Task: estimate the r2SCAN+rVV10 result for the reaction O-AlCl2* + N2H4 → O-AlCl(NHNH2)* + HCl (co-reactant's ligand exchange; following O-H* + AlCl3 → O-AlCl2* + HCl; the grafted Al is bonded to one O and one OH of the surface) on hydroxylated α-cristobalite SiO₂(101) (single silanols, 4.9 OH/nm²) (lateral cell size 1.63 nm²) (remark: the saddle covers only part of the step).
Answer: ΔZPE‡ relative to the adsorbed pre-reaction complex -0.09 eV and ZPE correction to the TS energy (relative to separated reactants) 0.00 eV